| compound | space group | system | method | result |
|---|---|---|---|---|
| RuFeS4 | P2/m | (010)-plane biaxial strain: +0.5% | DFT (PBEsol) | ΔE vs. the undeformed cell 0.703 meV per atom; ⟨σ_∥⟩ (tension positive) 1.763 GPa |
| InGa2AlO6 | Cm | uniaxially strained by +2% along [010] | DFT (PBEsol) | a-axis length 12.31 Å; b lattice parameter 3.157 Å; cell length c 5.911 Å; ρ 5.608 g cm⁻³; nearest-neighbor distance averaged over all atoms 1.881 Å; minimum distance from O to its nearest neighbors 1.830 Å |